Simulation summary

Task: estimate the HSE06 result for Si_Ge (site 2 of 3) in ordered Sn0.4Ge0.6 (C2/m) (1/18 substitution).
Answer: substitution energy 0.21 eV

Task: estimate the r2SCAN result for the Ag2PbMnCl6 (11-20) surface (R-3) (13.3 Å thick film).
Answer: net magnetic moment 0.50 μB/atom

Task: estimate the OFR2 result for neutral Li_Ru in LiSr2RuO6 (Fm-3m) (calculated in a cell of 40 atoms).
Answer: density of states within about 0.4 eV of the Fermi level 0.651 states/eV per atom

Task: estimate the HSE06 result for Ti2Fe3As2 (R3m).
Answer: calculated widest gap near the Fermi level 1.838 eV and calculated gap between filled and empty levels 1.838 eV

Task: estimate the PBEsol+DMFT result for NbNi8 (I4/mmm).
Answer: largest lasting moment of a d shell in the paramagnet 0.169 μB, largest instantaneous moment of a d shell 1.734 μB and mass enhancement of the quasiparticles 1.742

Q: What does r2SCAN give for SbVO4 (P2_1/c) (remark: not the ground state)?
A: The net magnetic moment is 0.33 μB/atom.

Task: estimate the vdW-DF-C09 result for Mg2RuH6 (Fm-3m) (remark: doubtful: it includes the strain energy of another functional's geometry).
Answer: formation energy -0.44 eV/atom

Task: estimate the r2SCAN+D3(BJ) result for the V2MoSi (110) surface (Ama2) (3.8 Å thick film) (remark: doubtful: it includes the strain energy of another functional's geometry).
Answer: surface energy 3.20 J/m2

Task: estimate the r2SCAN result for Ir_Co (next to 3 Ga and 6 Zr) in Zr3Co2Ga4 (P-6) (1/6 substitution).
Answer: substitution energy -1.17 eV

Task: estimate the PBEsol result for Y2Ag (P-62m).
Answer: calculated band gap 0.00 eV

Task: estimate the PBEsol+DMFT result for neutral Va_Mo (site 2 of 3) in Mo3VS6Se2 (P3m1) (calculated in a cell of 36 atoms).
Answer: largest lasting moment of a d shell in the paramagnet 0.548 μB and largest instantaneous moment of a d shell 1.836 μB

Task: estimate the AM05 result for cubic strontium nickelate.
Answer: spin polarisation near the Fermi level -36.79 %